{"compound": "(010)-oriented orthorhombic ordered TaW0.5Mo0.5 surface", "space_group": "Immm, no. 71", "system": "9.2-Å-thick slab", "method": "EAM (force field)", "surface energy per unit area [J/m²]": 2.2}